Simulation summary

SevenNet-l3i5+D3(BJ) (machine-learned potential) run on Ag2O3 in Fdd2, orthorhombic finished: lowest optical phonon frequency at Γ (imaginary shown as negative) = 91.95 cm-1
r²SCAN run on MoSbAs in Cmc2_1, orthorhombic finished: mass per unit volume = 8.322 g cm⁻³, ⟨dNN⟩ = 2.601 angstrom, lattice parameter along the a axis = 3.362 angstrom, b-axis length = 12.38 angstrom, c-axis lattice parameter = 5.609 angstrom, avg. NN distance at the Sb site (5 neighbors) = 2.749 angstrom